TiNb2WSe8 [Pmm2, no. 25] was studied in r2SCAN+D3(BJ), where its DOS near E_F (about ±0.4 eV) equals 0.374 states/eV per atom, its degree of spin polarisation around E_F equals 14.01 % and its maximum local spin moment equals 0.466 Bohr magnetons.

HfZrCo2Ni2Zn2 [P-4m2, no. 115] was studied in SevenNet-l3i5 (machine-learned potential) (remark: without LO-TO splitting), where its top zone-centre optical mode equals 198 cm⁻¹.

TiMoCN [R3m, no. 160] was studied in DFT-PBEsol, where its DOS near E_F (about ±0.2 eV) equals 0.386 states/eV per atom and its ⟨v_F⟩ equals 5.271 10⁵ m/s.

C22H10Cl4N2 [P-1, no. 2] (2 GPa) was studied in HSE06+D3(BJ), where its computed E_g^dir equals 2.030 eV.

Within DFT-PBEsol, Mn2Fe3Ga3 [Pmmm, no. 47] is found to have a total magnetic moment per atom of 1.39 Bohr magnetons per atom.

Within LAK, C15 NbCo2 [Fd-3m] (+3% uniaxial strain along [001]) is found to have a DOS near E_F (about ±0.2 eV) of 1.441 states/eV per atom.

Within mBEEF, Ag2CuAu9 [C2/m, no. 12] is found to have a DOS near E_F (about ±0.4 eV) of 0.262 states/eV per atom.

Within r2SCAN+rVV10, Sc3CoGa3Ge2 [P-62m] (-0.75% uniaxial strain along [1-100]) is found to have a volume of 16.4 Å³/atom.